orthorhombic Au2O3(100) on top of hexagonal WSe2(0001) by r2SCAN+rVV10 => work of separation 0.46 J/m², shortest distance across 2.88 Å, interface dipole 1.11 eV